Simulation summary

Q: What does r²SCAN give for an Al_Ge center in α-quartz germanium dioxide (P3121) (total magnetic moment 2 μB for q = +1 and 1 μB for q = 0, metastable configuration at q = +1) (remark: one charge would lose its carrier to a band; such energies were too low in their lab check)?
A: The vertical PL energy, conduction band electron captured by the defect at q = +1 is 3.86 eV and the vertical hole photoionization energy of the defect in charge state +1 is 0.36 eV.

Q: What does r²SCAN give for O on C's site in C (Fd-3m) (net spin 1 μB at charge +1 and 0 μB at charge 0) (remark: the spin is unsure; may be a broken-symmetry spin state; such energies were too low in their lab check)?
A: The vertical PL energy, conduction band electron captured by the defect at q = +1 is 2.00 eV, the Franck-Condon photoionization energy for electron release from charge 0 is 3.41 eV, the Eem for hole capture at q = 0 (vertical, if radiative) is 0.95 eV and the vertical hole photoionization energy of the defect in charge state +1 is 2.35 eV.

Task: estimate the r²SCAN result for V_O–Ca_Hf in monoclinic hafnium oxide (O sublattice position coordinated by 3 Hf atoms, mean separation 2.08 Å, total spin magnetization 1 μB (charge state -1), 0 μB (charge state -2), metastable state of the -2 defect) (remark: the host also self-traps holes; such energies were too low in their lab check).
Answer: Eem for hole capture at q = -2 (vertical, if radiative) 3.35 eV

Q: What does HISS give for C on O's site in HfZrO4 (Pc) (on the O site with 2 Hf + 2 Zr neighbours at a mean 2.19 Å, net spin 1 μB at charge -1 and 0 μB at charge -2) (remark: one charge is never the lowest (negative U); the host also self-traps holes; such values missed their lab check)?
A: The Eem for hole capture at q = -2 (vertical, if radiative) is 2.54 eV and the vertical hole photoionization energy of the defect in charge state -1 is 4.75 eV.

Task: estimate the r²SCAN result for Nb on Al's site in α-Al2O3 (R-3c) (net spin 2 μB at charge 0 and 3 μB at charge -1) (remark: such energies were too low in their lab check).
Answer: vertical PL energy, conduction band electron captured by the defect at q = 0 0.71 eV, Franck-Condon photoionization energy for electron release from charge -1 2.87 eV, Eem for hole capture at q = -1 (vertical, if radiative) 4.28 eV and vertical hole photoionization energy of the defect in charge state 0 6.44 eV